Simulation summary

* AgSi2V (space group P4/mmm): AM05 formation energy 0.0 eV per atom
* 1T-zirconium(IV) telluride (space group P-3m1), uniaxial [11-20] strain of +1%: HSE06+D3(BJ) lowest optical phonon at the zone centre (negative if imaginary) 108.8 cm⁻¹
* LiPr2S3H (space group Immm): PBEsol spin polarisation near the Fermi level 99.99 %, largest spin moment on one atom 1.918 μB
* Ag2PbSTe2 (space group Cmc21): optB86b-vdW (remark: doubtful: it includes the strain energy of another functional's geometry) formation energy 0.0 eV per atom
* AgAu5Cd2 (space group I4/mmm): SOGGA density of states within about 0.2 eV of the Fermi level 0.298 states/eV per atom
* Ca2AlF8 (space group C2/m), +4.5% shear strain between [100] and [010]: r2SCAN density of states within about 0.4 eV of the Fermi level 1.057 states/eV per atom, energy relative to the unstrained cell 1.279 meV/atom, shear stress 0.719 GPa
* AgCu3MgSc (space group R3m): PET-OMAD-S (machine-learned potential) volume 15 Å³ per atom
* RbMgBi (space group P4/nmm): PBEsol0 calculated band gap 1.5 eV